N on O's site next to interstitial H in monoclinic HfO2 (P21/c) was studied in HSE06 hybrid DFT (remark: the host may rearrange around N_O–H_i(+5); N_O–H_i(+5) may not be converged), where its net spin magnetic moment m<sub>s</sub> at defect charge +5 equals 1 μ_B.